Computed values

MN15-L predicts that Y2ScAlO6 (R-3) has an optical transition energy (median) of 9.755 eV. PBE0 predicts that InBiSb2S3Te3 (Pm) has an optical transition energy (median) of 3.191 eV. G0W0+BSE gives cinnabar-type HgSe (P3221) (+3.6% shear strain between [11-20] and [1-100]) an optical transition energy (median) of 3.985 eV. r²SCAN predicts that Zr4Au4AlGa3 (P-43m) (+3% uniaxial strain along [001], other dimensions held) has an optical transition energy (median) of 2.581 eV, an E_strain of 9.859 meV per atom and an axial stress under uniaxial loading (tensile positive) of 5.002 GPa. r2SCAN+D3(BJ) gives H8TiN2F6 (P-3m1) (at 3 GPa) an optical transition energy (median) of 12.52 eV. GGA-PBEsol gives Na4AlGaF10 (C2/m) an optical transition energy (median) of 14.46 eV. GGA-PBEsol gives Pd3ZnO6 (Cmmm) (-0.5% uniaxial strain parallel to [010]) an optical transition energy (median) of 2.353 eV, an E_strain of 0.247 meV per atom and an axial stress under uniaxial loading (tensile positive) of -1.260 GPa. GGA-PBEsol predicts that Ca3CdS4 (Pmmm) has an optical transition energy (median) of 5.611 eV. optPBE-vdW gives Mg2Hg2Zn3CdS8 (Pm) an optical transition energy (median) of 5.632 eV. HSE06+BSE predicts that GeSiO3 (Pm-3m) has an optical transition energy (median) of 5.813 eV. r²SCAN gives Mg2HgBeTe4 (P3m1) an optical transition energy (median) of 5.008 eV. r²SCAN gives TeSe2 (P4_12_12) an optical transition energy (median) of 2.406 eV.